Q: What does r2SCAN+rVV10 give for tetragonal CdIn$_2$GeN$_4$ (space group I$\bar{4}$2m, no. 121)?
A: The bulk modulus is 154 GPa.

Q: What does r2SCAN meta-GGA give for rhombohedral Sc$_2$Fe$_3$Al (space group R$\bar{3}$m, no. 166)?
A: The bulk modulus is 105 GPa.

Q: What does r2SCAN meta-GGA give for tetragonal TiAl$_2$Ge (space group I4/mmm, no. 139)?
A: The bulk modulus is 119 GPa.

Q: What does r2SCAN meta-GGA give for tetragonal ZrTa$_4$H$_2$S (space group P4/nmm, no. 129)?
A: The bulk modulus is 73 GPa.

Q: What does r2SCAN meta-GGA give for hexagonal Sc$_3$Ni$_2$Si$_2$I (space group P6$_3$/mmc, no. 194)?
A: The bulk modulus is 76 GPa.

Q: What does r2SCAN+rVV10 give for Cu2HgAl2Te5 (space group C222)?
A: The bulk modulus is 55 GPa.

Task: estimate the r2SCAN meta-GGA result for orthorhombic Ba$_4$Ti$_7$TaAs$_8$O$_4$ (space group Pmmm, no. 47).
Answer: bulk modulus 82 GPa

Task: estimate the r2SCAN meta-GGA result for MgIr2Be2 (space group P4/mbm).
Answer: bulk modulus 193 GPa

Q: What does r2SCAN meta-GGA give for monoclinic Y$_3$ScAl$_4$O$_{12}$ (space group Pm, no. 6)?
A: The bulk modulus is 215 GPa.

Task: estimate the r2SCAN meta-GGA result for C1b MnAuSn.
Answer: bulk modulus 91 GPa

Q: What does r2SCAN meta-GGA give for orthorhombic ordered RuGe$_{0.5}$Si$_{0.5}$ (space group Pmma, no. 51)?
A: The bulk modulus is 254 GPa.

Task: estimate the r2SCAN+rVV10 result for monoclinic OsSbTe (space group P2$_1$/c, no. 14).
Answer: bulk modulus 132 GPa

Task: estimate the r2SCAN+rVV10 result for orthorhombic Ca$_3$TeSe$_2$ (space group Pmmn, no. 59).
Answer: bulk modulus 49 GPa

Task: estimate the r2SCAN meta-GGA result for cubic PaCo$_2$Ga (space group Fm$\bar{3}$m, no. 225).
Answer: bulk modulus 147 GPa

Task: estimate the r2SCAN meta-GGA result for rhombohedral MnGeTe$_2$ (space group R$\bar{3}$m, no. 166).
Answer: bulk modulus 52 GPa

Task: estimate the r2SCAN meta-GGA result for tetragonal Ir$_3$Zn$_2$Al$_2$ (space group I4/mmm, no. 139).
Answer: bulk modulus 215 GPa